DFT results

monoclinic Co$_{2}$Pt$_{2}$Cu$_{3}$ (C2/m), biaxial ε$_{∥}$ = +0.75%, (001) plane by HSE06 hybrid DFT → electronic DOS in a window of about ±0.2 eV centered on the Fermi energy 0.300 states/eV per atom, spin polarization ratio near the Fermi energy -24.78 %, largest local magnetic moment (spin contribution) 2.344 μB
rhombohedral MgLa$_{2}$CoO$_{6}$ (R$\bar{3}$), uniaxially strained by +0.8% along [0001] by optB86b-vdW → electronic DOS in a window of about ±0.2 eV centered on the Fermi energy 0.566 states/eV per atom, spin polarization ratio near the Fermi energy -99.79 %, largest local magnetic moment (spin contribution) 0.734 μB
tetragonal Ca$_{2}$Pd$_{3}$AgIn$_{4}$ (P$\bar{4}$m2) by TM (remark: doubtful) → electronic DOS in a window of about ±0.2 eV centered on the Fermi energy 0.482 states/eV per atom
trigonal Hf$_{5}$NbC$_{3}$ (P31m) by optB86b-vdW → electronic DOS in a window of about ±0.2 eV centered on the Fermi energy 0.807 states/eV per atom
PtSi4 (Ccce), at 5 GPa by HSE06 hybrid DFT → electronic DOS in a window of about ±0.2 eV centered on the Fermi energy 0.056 states/eV per atom
MoRu2 (C2/m), +1% uniaxial strain along [100] by r²SCAN+rVV10 → electronic DOS in a window of about ±0.2 eV centered on the Fermi energy 0.790 states/eV per atom
tetragonal BiZnSbO (P4/nmm), keeping the YZnSbO lattice by r2SCAN meta-GGA → electronic DOS in a window of about ±0.2 eV centered on the Fermi energy 0.132 states/eV per atom
hexagonal zirconium monoxide (P$\bar{6}$2m), biaxial ε$_{∥}$ = +1%, (0001) plane by BLYP → electronic DOS in a window of about ±0.2 eV centered on the Fermi energy 0.077 states/eV per atom, E(ε) − E(0) 2.593 meV per atom, average in-plane stress (tensile positive) 2.856 GPa
trigonal CuAl$_{5}$ (P$\bar{3}$m1) by HSE06 hybrid DFT → electronic DOS in a window of about ±0.2 eV centered on the Fermi energy 0.361 states/eV per atom
hexagonal Ti$_{6}$GaSi (P$\bar{6}$m2) by DFT-LDA → electronic DOS in a window of about ±0.2 eV centered on the Fermi energy 0.738 states/eV per atom
cubic Ba$_{2}$PtFeZn$_{6}$ (Fm$\bar{3}$m) by DFT (PBEsol) (remark: doubtful) → electronic DOS in a window of about ±0.2 eV centered on the Fermi energy 0.527 states/eV per atom
tetragonal Ba$_{2}$Zr$_{2}$S$_{5}$ (P4/mmm) by r2SCAN meta-GGA → electronic DOS in a window of about ±0.2 eV centered on the Fermi energy 0.417 states/eV per atom, Voigt–Reuss–Hill shear modulus 32.06 GPa, Young's modulus E in the Hill approximation 82.20 GPa, second-order elastic constant C$_{11}$ 157.1 GPa, second-order elastic constant C$_{12}$ 61.48 GPa, second-order elastic constant C$_{13}$ 29.02 GPa
tetragonal Ta$_{5}$MoSi$_{4}$ (P4/m) by r2SCAN meta-GGA → electronic DOS in a window of about ±0.2 eV centered on the Fermi energy 0.525 states/eV per atom
tetragonal SrIr$_{2}$P$_{2}$ (I4/mmm), uniaxially strained by +3% along [110] by rSCAN → electronic DOS in a window of about ±0.2 eV centered on the Fermi energy 0.406 states/eV per atom
monoclinic Hf$_{2}$O$_{3}$ (hafnium sesquioxide) (C2/m), uniaxially strained by -0.75% along [010] by DFT (PBEsol) → electronic DOS in a window of about ±0.2 eV centered on the Fermi energy 0.350 states/eV per atom, E(ε) − E(0) 0.387 meV per atom, σ$_{uniaxial}$ (tensile > 0) -1.498 GPa
rhombohedral Hf$_{5}$ZrSe$_{3}$ (R3) by HISS → electronic DOS in a window of about ±0.2 eV centered on the Fermi energy 0.229 states/eV per atom
monoclinic PtPd$_{2}$NiGe$_{4}$ (Pm), uniaxially strained by +1.5% along [001] by SOGGA → electronic DOS in a window of about ±0.2 eV centered on the Fermi energy 0.293 states/eV per atom, E(ε) − E(0) 1.199 meV per atom, σ$_{uniaxial}$ (tensile > 0) 1.815 GPa
monoclinic Ta$_{4}$Mo$_{3}$ (C2/m), under biaxial strain of +1% in the (001) plane, other dimensions fixed by r2SCAN meta-GGA → electronic DOS in a window of about ±0.2 eV centered on the Fermi energy 0.709 states/eV per atom, E(ε) − E(0) 5.290 meV per atom, average in-plane stress (tensile positive) 5.043 GPa
VSn2Se6 (C2/m), +1% uniaxial strain along [010] by rev-vdW-DF2 → electronic DOS in a window of about ±0.2 eV centered on the Fermi energy 0.557 states/eV per atom, spin polarization ratio near the Fermi energy 48.28 %, largest local magnetic moment (spin contribution) 0.886 μB, E(ε) − E(0) 0.488 meV per atom, σ$_{uniaxial}$ (tensile > 0) 0.624 GPa
WPd2Pt (I4/mmm), +4.5% biaxial strain in the (001) plane by SCAN → electronic DOS in a window of about ±0.2 eV centered on the Fermi energy 0.685 states/eV per atom, average Fermi velocity 4.187 10⁵ m/s
rhombohedral Ca$_{2}$PbBiO$_{6}$ (R3) by MVS → electronic DOS in a window of about ±0.2 eV centered on the Fermi energy 0.188 states/eV per atom
cubic HfZrIr$_{6}$B (F$\bar{4}$3m), biaxial ε$_{∥}$ = +1.5%, (001) plane by BEEF-vdW → electronic DOS in a window of about ±0.2 eV centered on the Fermi energy 0.419 states/eV per atom
tetragonal WCo$_{2}$Zn (P4/mmm), biaxial ε$_{∥}$ = -0.8%, (001) plane by rMS-RPBEl → electronic DOS in a window of about ±0.2 eV centered on the Fermi energy 0.627 states/eV per atom, average Fermi velocity 4.570 10⁵ m/s, E(ε) − E(0) 1.910 meV per atom, average in-plane stress (tensile positive) -2.533 GPa
PdPt2AsTe (P21/m) by AM05 → electronic DOS in a window of about ±0.2 eV centered on the Fermi energy 0.483 states/eV per atom
cubic perovskite BaNbO$_{3}$ (Pm$\bar{3}$m), biaxial ε$_{∥}$ = +2%, (110) plane by WC → electronic DOS in a window of about ±0.2 eV centered on the Fermi energy 0.261 states/eV per atom
hexagonal AlAuB$_{4}$ (P6/mmm), at 9 GPa by HSE12s → electronic DOS in a window of about ±0.2 eV centered on the Fermi energy 0.092 states/eV per atom
rhombohedral In$_{3}$Al$_{2}$N$_{2}$As$_{3}$ (R3m), under biaxial strain of +2.4% in the (0001) plane, other dimensions fixed by DFT (PBEsol) → electronic DOS in a window of about ±0.2 eV centered on the Fermi energy 0.081 states/eV per atom, E(ε) − E(0) 12.47 meV per atom, average in-plane stress (tensile positive) 3.921 GPa
cubic Ba$_{2}$RuCdO$_{6}$ (Fm$\bar{3}$m) by HSE06 hybrid DFT → electronic DOS in a window of about ±0.2 eV centered on the Fermi energy 0.482 states/eV per atom, spin polarization ratio near the Fermi energy 100 %, largest local magnetic moment (spin contribution) 1.284 μB
trigonal SnGe$_{2}$SeTe$_{2}$ (P$\bar{3}$m1), biaxial ε$_{∥}$ = +3%, (11$\bar{2}$0) plane by r2SCAN meta-GGA → electronic DOS in a window of about ±0.2 eV centered on the Fermi energy 0.032 states/eV per atom, average in-plane stress (tensile positive) 2.909 GPa
Cu2ZnPbS2Se2 (Fmm2) by DFT (PBEsol) → electronic DOS in a window of about ±0.2 eV centered on the Fermi energy 0.310 states/eV per atom, Voigt–Reuss–Hill shear modulus 21.80 GPa, Young's modulus E in the Hill approximation 59.02 GPa, isotropic Poisson ratio (VRH) 0.354, longitudinal acoustic velocity (polycrystalline average) 4.026 km s⁻¹, polycrystalline transverse sound velocity 1.916 km s⁻¹
tetragonal MnCoP (P4/nmm) by DFT (PBEsol) → electronic DOS in a window of about ±0.2 eV centered on the Fermi energy 0.558 states/eV per atom, spin polarization ratio near the Fermi energy -24.25 %, largest local magnetic moment (spin contribution) 2.504 μB, magnetocrystalline anisotropy energy (MAE, easy axis positive) -0.079 meV per atom, K$_{u}$ -1.151 MJ/m³, μ$_{orb}$ of the most magnetic element 0.011 μB
cubic NbAlF$_{3}$ (Pm$\bar{3}$m) by vdW-DF3-opt1 → electronic DOS in a window of about ±0.2 eV centered on the Fermi energy 1.238 states/eV per atom